First-principles data

* Sc₄Mg₅Pd₂ in P2/m, #10: DFT-r2SCAN mean net atomic charge of Sc from Bader analysis 1.28 e, mean net atomic charge of Mg from Bader analysis 0.10 e, mean net atomic charge of Pd from Bader analysis -2.82 e
* TlAgUSe₄ in P1̄, #2: r²SCAN+rVV10 volume magnetization μ_0M 0.10 T, spin polarization P at the Fermi energy 54 %
* Ra₂AcNbO₆ in C2/m, #12: DFT-r2SCAN shortest Nb–O distance 2.01 Å, shortest Ac–O distance 2.47 Å, shortest Ra–O distance 2.81 Å
* CaFeF₆ in P1̄, #2: DFT-HSE06 calculated band-gap energy 2.2 eV